r²SCAN predicts that AlOsRuZr (space group F-43m) has a minimum optical phonon frequency ω_min at the Γ point (imaginary modes negative) of 155.9 cm-1.

LDA gives LiIrS2 (space group P-3m1) a minimum optical phonon frequency ω_min at the Γ point (imaginary modes negative) of 171.8 cm-1.

PET-OMat-S (machine-learned potential) gives WCoCa2O6 (space group Fm-3m) a minimum optical phonon frequency ω_min at the Γ point (imaginary modes negative) of -210.5 cm-1.

PBEsol+D3 predicts that SrLiTeF (space group P4/nmm) has a minimum optical phonon frequency ω_min at the Γ point (imaginary modes negative) of 77.94 cm-1.